First-principles data

Crystal & Space group & Theory & Density [g/cm³] & Energy above competing phases [meV/atom] & Cohesive energy [eV/atom] \\
\hline
Sr2CdSb2 & Cmc2_1 & r2SCAN+rVV10 & 5.28 & -22 & 3.19 \\